Simulation summary

- Pt2FeSb (space group I4/mmm, no. 139): HSE06 (remark: doubtful: it relaxed to a cell whose proportions differ from the given one's by over 8%) ΔHf -0.33 eV/atom
- B11 AgTi: HSE06 (remark: doubtful) density of states within about 0.2 eV of the Fermi energy 0.303 states/eV per atom, avg. Fermi velocity vF 4.335 10⁵ m/s